With r²SCAN+rVV10, we obtain for CuMnSnTe3 in P21/m a site moments (Mn) of 4.22 μB and a site moments (Sn) of 0.05 μB. With r2SCAN, we obtain for GdPdTl in P-62m a site moments (Gd) of 7.15 μB. With r2SCAN, we obtain for perovskite CaRuO3 a site moments (Ru) of 1.14 μB. With r2SCAN, we obtain for CeAm2N3 in Immm a site moments (Ce) of 0.48 μB and a site moments (Am) of 5.69 μB. Calculations on MnRh4Ga3 in R-3m with r2SCAN yield a site moments (Mn) of 3.94 μB. Calculations on Li4MnSi2O7 in Cc with r²SCAN+U yield a site moments (Mn) of 4.04 μB. Calculations on CsCuRu2O8 in R-3 with r²SCAN+U yield a site moments (Cu) of -0.34 μB and a site moments (Ru) of 0.49 μB. With r2SCAN, we obtain for Li2UV2Se6 in C2/m a site moments (U) of 1.77 μB and a site moments (V) of 2.03 μB. With r2SCAN, we obtain for CoNi4Cu5 in C2/m a site moments (Co) of 2.07 μB. Calculations on Zr6WTe2 in P-62m with r2SCAN yield a site moments (W) of 0.19 μB. With r2SCAN, we obtain for LaCdTl in P63/mmc a site moments (La) of 0.14 μB. With r²SCAN+U, we obtain for Cs2URe3O12 in R-3m a site moments (U) of 0.07 μB and a site moments (Re) of 0.39 μB. With r2SCAN, we obtain for Sr12Ga6Al in Im-3 a site moments (Sr) of 0.05 μB and a site moments (Ga) of 0.05 μB. With r2SCAN, we obtain for ZrFe4Ir in F-43m a site moments (Zr) of -0.41 μB, a site moments (Fe) of 2.73 μB and a site moments (Ir) of 0.85 μB. Calculations on Mg30CoNbO32 in P4/mmm with r²SCAN+U yield a site moments (Co) of 1.85 μB and a site moments (Nb) of -0.96 μB. With r2SCAN, we obtain for Ca6InO8 in Fm-3m a site moments (In) of 0.03 μB. Calculations on Y2TiCo16 in R3m with r2SCAN yield a site moments (Ti) of -0.58 μB. With r2SCAN, we obtain for K3CmF8 in I4/mmm a site moments (Cm) of 5.05 μB. With r²SCAN+rVV10, we obtain for CsCl-type EuSe a site moments (Eu) of 6.91 μB and a site moments (Se) of -0.08 μB. In experiments on EuSe (NaCl type, Fm-3m), the ordered moment is 6.96 μB (for Eu, extrapolated to 0 K). With r2SCAN, we obtain for Fe2CoRuSb8 in P2/m a site moments (Co) of 0.76 μB. With r2SCAN, we obtain for Eu2BiVO6 in Cmc21 a site moments (Eu) of 6.54 μB and a site moments (V) of 0.37 μB. With r2SCAN, we obtain for YFeRh4Ga2 in P4/mmm a site moments (Y) of -0.05 μB, a site moments (Fe) of 3.39 μB and a site moments (Rh) of 0.34 μB. Calculations on CrCoNi2 in I-4m2 with r2SCAN yield a site moments (Cr) of 2.46 μB and a site moments (Co) of -1.61 μB. With r2SCAN, we obtain for NaTlRuF6 in P312 a site moments (Ru) of 1.19 μB. Calculations on NbMnRh2 in P4/mmm with r2SCAN yield a site moments (Nb) of -0.34 μB, a site moments (Mn) of 3.79 μB and a site moments (Rh) of 0.24 μB. With r²SCAN+U, we obtain for Na2InVF8 in Cmmm a site moments (V) of 1.50 μB. With r2SCAN, we obtain for RaAgF6 in R-3m a site moments (Ag) of 0.46 μB and a site moments (F) of 0.08 μB. Calculations on RbCeCoS3 in Cmcm with r²SCAN+rVV10 yield a site moments (Ce) of -0.61 μB and a site moments (Co) of 2.18 μB. Calculations on Gd3Ni6Ga2 in Im-3m with r2SCAN yield a site moments (Gd) of 7.09 μB. Calculations on Fe2Pt8Cu in C2/m with r2SCAN yield a site moments (Fe) of 3.46 μB and a site moments (Cu) of 0.05 μB. With r²SCAN+rVV10, we obtain for Tl2PuO2Cl4 in C2/m a site moments (Pu) of 1.62 μB and a site moments (O) of -0.10 μB. Calculations on Sr2CaPuO6 in P21/c with r²SCAN+U yield a site moments (Pu) of 2.11 μB.